stannite Cu2CdSnS4 by HSE06 => calculated least direct gap 1.07 eV [observed: band gap = 1.29 eV (stannite, direct)]
Cu2ZnSiTe4 in I-42m by HSE06+D3 => calculated least direct gap 1.30 eV, calculated band gap with spin-orbit coupling 0.95 eV, density 5.95 g/cm³, energy above competing phases -7 meV/atom [observed: band gap = 1.47 eV (tetragonal), band gap = 1.47 eV (stannite, 300 K, direct), density = 5.77 g/cm³ (stannite, 300 K, X-ray)]